Simulation summary

At the HSE06 level, a (100) slab of SrCaGe (P4/nmm) (12.2 Å film) shows a theoretical smallest direct gap of 0.516 eV.
At the B1WC level, Mg2Mo3O8 (P63mc) (remark: doubtful: this method may have relaxed the cell to another structure than the given one) shows a theoretical widest gap near the Fermi level of 1.960 eV and a theoretical gap between filled and empty levels of 1.960 eV.
At the HSE06 level, Mo substituting for Fe in HfFeAl5 (P4/mmm) (1 in 4) shows a substitution energy of 0.52 eV.
According to PET-MAD-S 1.6 (machine-learned potential), a neutral Mo antisite on the vanadium site (Mo_V) in VMo4Ge3 (C2/c) (32-atom cell, from the pure elements) has a formation energy of 0.60 eV.
According to r2SCAN, F at the O position (F_O) (2-fold site) in CdPtRh2O6 (Cmmm) (1 in 24) has a density of states within about 0.4 eV of the Fermi level of 0.602 states/eV per atom.
At the r2SCAN level, a (10-10) slab of Nb2FeGa3 (P63/mmc) (8.7 Å film) (remark: doubtful) shows a magnetic moment of 0.29 μB per atom.
At the PET-OMat-S (machine-learned potential) level, Ag at the Cu position (Ag_Cu) (12-fold site) in Cu7Al6 (R-3m) (1 in 28) shows a substitution energy of 0.62 eV.
At the rev-vdW-DF2 level, a neutral missing As atom (v_As) (site 4 of 5) in As5Te7I (P1) (26-atom cell, from the pure elements) shows a formation energy of 1.61 eV.
At the PBEsol level, vanadium at the Mn position in Mn2Al5 (R-3m) (1 in 8) (remark: doubtful) shows a net spin moment of the cell of 1.359 μB.
At the PBEsol level, Zn at the Al position (Zn_Al) (site 1 of 2) in Rh5InAl4 (P4/mmm) (1 in 16) shows a substitution energy of 1.08 eV.
At the r²SCAN+SOC level, Au at the Zn position (Au_Zn) in LaZnSi (P-6m2) (1 in 8) shows a substitution energy of -0.65 eV.
According to LDA, the (110) surface of Ir4PtAl5 (P4/mmm) (4.1 Å film) has a theoretical band gap of 0.00 eV.
According to PBEsol, a (0001) slab of Ti2Pd2Sn (R-3m) (14.2 Å film) has a density of states within about 0.2 eV of the Fermi level of 0.995 states/eV per atom, a spin polarisation near the Fermi level of 6.64 % and a largest spin moment on one atom of 0.279 μB.
According to r²SCAN+SOC, Sc at the Ti position (Sc_Ti) in Ti3Ir2Sn3 (P-62m) (1 in 9) has a substitution energy of -0.53 eV.
At the r2SCAN level, a (001) slab of LiO (lithium peroxide) (Pnma) (12.3 Å film) shows a surface energy of 1.04 J/m².
According to HSE06, MnGeTe3 (R-3) (remark: doubtful: it includes the strain energy of another functional's geometry) has a formation energy of -0.28 eV per atom.